Calculated properties

With PET-OMat-S (machine-learned potential), we obtain for orthorhombic Ga6PSb5 (Pmm2, orthorhombic) a lowest optical phonon frequency at Γ (imaginary shown as negative) of 42.83 cm-1, a directionally averaged lattice thermal conductivity κL at 300 K of 11.67 W/m-K and an average κL at 300 K (isotopically pure) of 11.83 W/m-K.
Calculations on LaGa2AlSb4 (C2/m) with PBEsol yield a lowest optical phonon frequency at Γ (imaginary shown as negative) of -35.42 cm-1.
Calculations on Si3C (P-3m1) with PBEsol yield a lowest optical phonon frequency at Γ (imaginary shown as negative) of 90.91 cm-1.
Calculations on monoclinic Ag2Na3H5 (C2/m, monoclinic) with PBEsol yield a lowest optical phonon frequency at Γ (imaginary shown as negative) of -494.0 cm-1, a one-third of the trace of the high-frequency dielectric tensor of 4.979 and a directionally averaged long-wavelength refractive index of 2.231.
With PET-OMat-S (machine-learned potential), we obtain for tetragonal LaMg6In2 (P4/mmm, tetragonal) (in the SrMg6In2 lattice) a lowest optical phonon frequency at Γ (imaginary shown as negative) of 51.96 cm-1.
With PBEsol, we obtain for tetragonal Pb4S3Se (P4/mmm, tetragonal) a lowest optical phonon frequency at Γ (imaginary shown as negative) of 29.97 cm-1.
Calculations on orthorhombic TiNi5 (Cmmm, orthorhombic) with HSE03 yield a lowest optical phonon frequency at Γ (imaginary shown as negative) of 174.7 cm-1.
With HSE06, we obtain for monoclinic KLa2NbO6 (C2/m, monoclinic) (under biaxial strain of +2% in the (001) plane, other dimensions fixed) a lowest optical phonon frequency at Γ (imaginary shown as negative) of 79.04 cm-1.
Calculations on Zr2AgCd (P4/mmm) with r2SCAN yield a lowest optical phonon frequency at Γ (imaginary shown as negative) of 90.93 cm-1.
Calculations on tetragonal ScRhPt2 (P4/mmm, tetragonal) (+2% axial strain in the [100] direction) with HISS yield a lowest optical phonon frequency at Γ (imaginary shown as negative) of 124.7 cm-1.
With SevenNet-l3i5 (machine-learned potential), we obtain for Ba2SnO4 (Pbam) a lowest optical phonon frequency at Γ (imaginary shown as negative) of 64.66 cm-1.
With HSE06+D3, we obtain for triclinic Se5S3 (P1, triclinic) (under 4 GPa) a lowest optical phonon frequency at Γ (imaginary shown as negative) of 37.37 cm-1.
Calculations on HfTe (Pnma) with PET-OMat-S (machine-learned potential) yield a lowest optical phonon frequency at Γ (imaginary shown as negative) of 73.98 cm-1.
With PET-OMat-S (machine-learned potential), we obtain for hexagonal YPdAs (P-6m2, hexagonal) a lowest optical phonon frequency at Γ (imaginary shown as negative) of 47.75 cm-1.
With HSE06, we obtain for ZrCu2Ge2 (I4/mmm) a lowest optical phonon frequency at Γ (imaginary shown as negative) of 79.37 cm-1.
Calculations on hexagonal Mn2Ge (P6_3/mmc, hexagonal) (-1% (0001) biaxial strain) with HSE06 (remark: doubtful) yield a lowest optical phonon frequency at Γ (imaginary shown as negative) of 79.90 cm-1.
Calculations on cubic Ag3VTe4 (P-43m, cubic) (+1% (110) biaxial strain) with HSE06 yield a lowest optical phonon frequency at Γ (imaginary shown as negative) of 34.25 cm-1.
Calculations on rhombohedral CdZn3Se3Te (R3m, rhombohedral) with PBEsol yield a lowest optical phonon frequency at Γ (imaginary shown as negative) of 30.45 cm-1.
Calculations on cubic YScAl4 (F-43m, cubic) with LDA yield a lowest optical phonon frequency at Γ (imaginary shown as negative) of 180.3 cm-1.
With r2SCAN+D3(BJ), we obtain for rhombohedral Mo2SSe2Te (R3m, rhombohedral) (-2.4% (0001) biaxial strain) a lowest optical phonon frequency at Γ (imaginary shown as negative) of 26.84 cm-1.
With MACE-MPA-0 (machine-learned potential), we obtain for monoclinic YGaSe2 (Pm, monoclinic) a lowest optical phonon frequency at Γ (imaginary shown as negative) of 62.91 cm-1.
With r2SCAN, we obtain for tetragonal Ag2CdZrO4 (I-4, tetragonal) a lowest optical phonon frequency at Γ (imaginary shown as negative) of 18.02 cm-1.
With LDA, we obtain for D022 VAl3 (I4/mmm, tetragonal) a lowest optical phonon frequency at Γ (imaginary shown as negative) of 229.5 cm-1.
Calculations on orthorhombic WAlO4 (Cmmm, orthorhombic) (-4.5% axial strain in the [001] direction) with HSE06 yield a lowest optical phonon frequency at Γ (imaginary shown as negative) of 158.1 cm-1.